{"formula": "interstitial O in a-InGaZnO4 cooled at a rate of 3 K ps⁻¹", "case": "mean value over the sites", "xc": "r²SCAN", "remark": "a learned potential made the glass; not checked against measurements; it may sooner change its charge at most sites; a lower hop is often missed", "lowest single-hop barrier (charge 0, the O-O bond passes to another pair of O) [eV]": 0.94}
{"formula": "Cl interstitial in amorphous In-Ga-Zn-O (In:Ga:Zn = 1:3:2)", "case": "mean value over the sites", "xc": "r²SCAN", "remark": "a learned potential made the glass; not checked against measurements; a lower hop is often missed; one hop doesn't show how mobile it is", "minimum hopping barrier Eb of Cl in charge state -1 [eV]": 1.33}
{"formula": "interstitial Cl in amorphous In-Ga-Zn oxide (In:Ga:Zn = 2:3:1)", "case": "mean over sites", "xc": "HISS", "remark": "a learned potential made the glass; not checked against measurements; a lower hop is often missed; one hop doesn't show how mobile it is", "minimum hopping barrier Eb of Cl in charge state -1 [eV]": 1.11}
{"formula": "oxygen vacancy in amorphous In–Zn–O (In:Zn = 2:1)", "case": "avg. of 4 O sites, NN = 4 In", "xc": "HSE", "remark": "a learned potential made the glass; not checked against measurements", "lowest single-hop barrier, charge +2, vacancy moving [eV]": 0.75}
{"formula": "interstitial chlorine in amorphous indium gallium oxide (In:Ga = 1:1)", "case": "mean value over the sites", "xc": "DD-PBE0", "remark": "a learned potential made the glass; not checked against measurements; a lower hop is often missed; one hop doesn't show how mobile it is", "minimum hopping barrier Eb of Cl in charge state -1 [eV]": 1.42}
{"formula": "oxygen vacancy in amorphous In–Zn–O (In:Zn = 5:1)", "case": "site-averaged (3 sites), O site coordinated by 1 In + 2 Zn", "xc": "HSE", "remark": "a learned potential made the glass; not checked against measurements", "lowest single-hop barrier, charge +2, vacancy moving [eV]": 0.47}
{"formula": "one H sitting in an O vacancy of amorphous Ga-Sn oxide having Ga:Sn = 1:1", "case": "mean value over the sites", "xc": "HISS", "remark": "a learned potential made the glass; not checked against measurements", "ΔE‡ of the lowest-barrier hop from H on metal to hydroxyl, defect charge +1 [eV]": 1.33}
{"formula": "O vacancy holding two H in amorphous In-Ga oxide (In:Ga = 1:2)", "case": "mean value over the sites", "xc": "HISS", "remark": "a learned potential made the glass; not checked against measurements; only 4 of 8 sites gave a value; a larger cell would probably lower r2SCAN's barrier at some sites", "lowest single-step Ea (2 M–H → M–H + O–H, q = 0) [eV]": 1.25, "lowest single-step barrier for H2 formation from two metal-bound H atoms in charge state 0 [eV]": 1.86}
{"formula": "an O vacancy holding one H in amorphous In-Si oxide (In:Si = 5:1)", "case": "mean over sites", "xc": "DD-PBE0", "remark": "a learned potential made the glass; not checked against measurements; in r2SCAN it would probably ionise first at some sites", "ΔE‡ of the lowest-barrier hop from H on metal to hydroxyl, defect charge +1 [eV]": 1.23, "minimum single-hop migration barrier of H among metal sites, q = +1 [eV]": 1.37}
{"formula": "interstitial H in amorphous In-Ti oxide (In:Ti = 5:1)", "case": "mean over sites", "xc": "r²SCAN", "remark": "a learned potential made the glass; not checked against measurements; in r2SCAN it would probably ionise first at some sites", "minimum single-hop migration barrier of H among metal sites, q = -1 [eV]": 0.65}
{"formula": "an O vacancy in amorphous In-Ga-Zn oxide (In:Ga:Zn = 10:1:1)", "case": "mean over 10 sites with 4 In around the O site", "xc": "HSE", "remark": "a learned potential made the glass; not checked against measurements", "lowest single-hop barrier, charge +2, vacancy moving [eV]": 0.30}
{"formula": "O vacancy in amorphous In–Ga–Zn–O with a cation ratio In:Ga:Zn of 3:1:1", "case": "site-averaged (3 sites), O site coordinated by 2 In + 1 Ga", "xc": "HSE", "remark": "a learned potential made the glass; not checked against measurements", "lowest single-hop barrier, charge +2, vacancy moving [eV]": 0.41}
{"formula": "one H sitting in an O vacancy of amorphous Sn-Zn oxide having Sn:Zn = 1:2", "case": "mean value over the sites", "xc": "r²SCAN", "remark": "a learned potential made the glass; not checked against measurements", "ΔE‡ of the lowest-barrier hop from H on metal to hydroxyl, defect charge +1 [eV]": 0.96, "minimum single-hop migration barrier of H among metal sites, q = +1 [eV]": 1.72}
{"formula": "interstitial H in amorphous In-Sn-Zn oxide (In:Sn:Zn = 1:1:1)", "case": "mean over 3 sites with 1 In + 1 Sn around the site", "xc": "HSE", "remark": "a learned potential made the glass; not checked against measurements; in r2SCAN it would probably ionise first at some sites; a larger cell would probably lower r2SCAN's barrier at some sites", "minimum single-hop migration barrier of H among metal sites, q = -1 [eV]": 0.71}
{"formula": "interstitial hydrogen in amorphous indium germanium oxide (In:Ge = 5:1)", "case": "mean value over the sites", "xc": "DD-PBE0", "remark": "a learned potential made the glass; not checked against measurements; only 5 of 18 sites gave a value; in r2SCAN it would probably ionise first at some sites", "ΔE‡ of the lowest-barrier hop from H on metal to hydroxyl, defect charge -1 [eV]": 0.64}
{"formula": "interstitial oxygen in amorphous indium zinc oxide (In:Zn = 1:2)", "case": "mean value over the sites", "xc": "DD-PBE0", "remark": "a learned potential made the glass; not checked against measurements; it may sooner change its charge at most sites; a lower hop is often missed", "lowest single-hop barrier (charge 0, the O-O bond passes to another pair of O) [eV]": 1.49}
{"formula": "an O vacancy in amorphous In-Nb oxide (In:Nb = 5:1)", "case": "mean over sites", "xc": "DD-PBE0", "remark": "a learned potential made the glass; not checked against measurements; only 5 of 12 sites gave a value; in r2SCAN it would probably ionise first at most sites; a larger cell would probably lower r2SCAN's barrier at most sites", "lowest single-hop barrier, charge 0, vacancy moving [eV]": 1.58}
{"formula": "O vacancy in amorphous In–Ga–Zn–O with a cation ratio In:Ga:Zn of 2:1:1", "case": "site-averaged (4 sites), O site coordinated by 1 In + 2 Ga", "xc": "HSE", "remark": "a learned potential made the glass; not checked against measurements", "lowest single-hop barrier, charge +2, vacancy moving [eV]": 0.63}
{"formula": "an O vacancy in amorphous In-Sn oxide (In:Sn = 1:1)", "case": "mean over 3 sites with 2 In + 1 Sn around the O site", "xc": "HSE", "remark": "a learned potential made the glass; not checked against measurements", "lowest single-hop barrier, charge +2, vacancy moving [eV]": 0.74}
{"formula": "interstitial hydrogen in amorphous indium tin oxide (In:Sn = 9:1)", "case": "mean value over the sites", "xc": "HISS", "remark": "a learned potential made the glass; not checked against measurements; in r2SCAN it would probably ionise first at some sites; a larger cell would probably lower r2SCAN's barrier at some sites", "minimum single-hop migration barrier of H among metal sites, q = -1 [eV]": 0.78}
{"formula": "Cl on O's site in amorphous Ga-Zn oxide (Ga:Zn = 1:2)", "case": "mean over sites", "xc": "HISS", "remark": "a learned potential made the glass; not checked against measurements; a lower hop is often missed; one hop doesn't show how mobile it is", "minimum hopping barrier Eb of Cl in charge state +1 [eV]": 2.06}